When the (110) surface of NaSrScMoO6 in Pc is calculated with r2SCAN, the surface energy is 1.1 J/m².
When the (210) surface plane of tetragonal RhMo<sub>2</sub>O<sub>6</sub> in P4<sub>2</sub>/mnm, #136 is calculated with r2SCAN, the surface energy is 1.1 J/m².
When the (201) surface of LaNd3Ag4Cl16 in P-4 is calculated with r²SCAN+rVV10 (remark: perhaps lowered by a distortion), the surface energy is 0.4 J/m².
When the (01-15) surface plane of rhombohedral Ti<sub>2</sub>Mo<sub>2</sub>Tc<sub>2</sub>Al in R-3m, #166 is calculated with r2SCAN, the surface energy is 2.5 J/m².
When the (010) surface plane of monoclinic Na<sub>7</sub>O<sub>2</sub>(PO<sub>4</sub>) in P2<sub>1</sub>, #4 is calculated with r2SCAN, the surface energy is 0.6 J/m².
We ran r2SCAN on the (02-21) surface plane of rhombohedral TiWC<sub>2</sub> in R3m, #160 and found that its surface energy is 3.4 J/m².
When the (11-20) surface plane of rhombohedral Ba<sub>3</sub>Rh<sub>2</sub>O<sub>9</sub> in R-3c, #167 is calculated with r2SCAN, the surface energy is 0.7 J/m².
We ran r2SCAN on the (001) surface of Li2Ag8Pb5Mg5S20 in I-4 and found that its surface energy is 0.3 J/m².